We ran r2SCAN on Ba6SnGeO2 (space group Fm-3m) (remark: doubtful: the cell and its end members may not have kept one structure) and found that its energy of mixing from Ba3SnO and Ba3GeO in the Pm-3m structure is 2.793 meV/atom.